Simulation summary

At the SCAN level, Mo1 Te4 W1 (P-6m2) (biaxial ε<sub>∥</sub> = +1%, (0001) plane) shows an electron band mass of 0.48 mₑ.